Computed values

Compound & Symmetry & Case & Method & Remark & Defect formation energy [eV] \\
\hline
TiTaAl4 & I-4m2 & V_Ta^0 defect, 24-atom cell, from the pure elements & TM & doubtful: it includes the strain energy of another functional's geometry & 1.3 \\
MgPd5Ga2 & I4/mmm & V_Pd^0 defect (next to 4 Ga, 2 Mg and 6 Pd), 32-atom cell, from the pure elements & r2SCAN+SOC & - & 1.5 \\
Sr2Zn4GaSn3 & P-4m2 & B_i^0 defect, 30-atom cell, from the pure elements & HSE06 & doubtful: it includes the strain energy of another functional's geometry & 3.0 \\
BaTiN2 & P4/nmm & V_N^0 defect (4-fold site), 32-atom cell, from the pure elements & PBEsol & - & 2.8 \\